Computed values

We ran r2SCAN+U on VCrO3 [P6_3/mmc] and found that its epitaxial strain on SrTiO3(111) at the optimal symmetry-conserving lattice match is 0.4 %.